Crystal; Space group; Case; Functional; Remark; Substitution energy [eV]
orthorhombic Y₂S₂Se; Immm; substitutional As on the S site, 1 in 14; r2SCAN; -; 3.37
rhombohedral Ta₂V₃Ni; R3̄m; substitutional Mo on the Ta site, 1 in 8; HSE06; doubtful: it includes the strain energy of another functional's geometry; 0.51
tetragonal magnesium selenate; I4̄; substitutional vanadium on the Se site, 1 in 8; r²SCAN+rVV10; doubtful: it includes the strain energy of another functional's geometry; -3.81
tetragonal BaBi₄O₆Cl₂; I4/mmm; substitutional Br on the Cl site, 1 in 4; HSE06+D3(BJ); doubtful: it includes the strain energy of another functional's geometry; 0.22
CdI2-type silicon disulfide; P3̄m1; substitutional Ni on the Si site, 1 in 9; MACE-MPA-0 (machine-learned potential); doubtful: it includes the strain energy of another functional's geometry; 0.87
Pt2CuAl; I4/mmm; Sn substituting for Al, 1 in 8; PBEsol; doubtful; 1.55
ADP (H₆PNO₄); I4̄2d; substitutional Sb on the P site, 1 in 4; mBEEF; -; 4.95
triclinic TaNbAsP; P1; substitutional Hf on the Nb site (next to 2 As and 4 P), 1 in 12; r2SCAN; doubtful: it includes the strain energy of another functional's geometry; -0.42
tetragonal SrCd₂Ge₂; I4/mmm; substitutional Al on the Ge site, 1 in 10; PET-OMAD-S (machine-learned potential); -; 0.04
CsRb2YI6; R3; Te substituting for I (site 1 of 2), 1 in 18; PBEsol; -; 2.44
Hf2AlGe4; P-4m2; Nb substituting for Hf, 1 in 8; r2SCAN; -; 0.51
rhombohedral Ca₂AgO₆I; R3; substitutional Pd on the Ag site, 1 in 4; HSE06; doubtful: it includes the strain energy of another functional's geometry; 0.97
CdB2GeO6; R-3; Be substituting for B, 1 in 8; HSE06; doubtful: it includes the strain energy of another functional's geometry; 3.35
trigonal Hg₂ZnSe₃; P3m1; substitutional P on the Se site (next to 4 Hg), 1 in 12; r2SCAN; -; 1.22
MoSi2-type Ti₂Pd; I4/mmm; substitutional Hf on the Ti site, 1 in 18; PBEsol; -; 0.09
trigonal SbSe; P3̄m1; substitutional Cl on the Se site (site 3 of 3), 1 in 24; r²SCAN+rVV10; -; 0.01
CoNi8; I4/mmm; Cu substituting for Ni (next to 1 Co and 11 Ni), 1 in 24; PET-OMat-S (machine-learned potential); -; 0.23
MAX-phase Ti₂GaN; -; substitutional W on the Ga site, 1 in 8; MACE-MPA-0 (machine-learned potential); -; 1.51
tetragonal MgNi₂In; P4/mmm; substitutional Cu on the Mg site, 1 in 8; r²SCAN+SOC; -; 0.67
tetragonal TiIrCo₂; P4/mmm; substitutional Zr on the Ti site, 1 in 8; PBEsol; -; 0.49
tetragonal CrNi₆Sb; P4/mmm; substitutional Fe on the Ni site (next to 2 Cr, 8 Ni and 2 Sb), 1 in 24; PBEsol; doubtful; 0.03
Sr2Pt3Sn; R-3m; Na substituting for Sr, 1 in 8; LDA; doubtful: it includes the strain energy of another functional's geometry; 0.94
tetragonal cobalt distannide; I4/mcm; substitutional Ta on the Sn site, 1 in 16; r2SCAN; -; 0.15
Sc2Ir3Ga; P-3m1; Sn substituting for Ga, 1 in 6; optB88-vdW; doubtful: it includes the strain energy of another functional's geometry; 1.38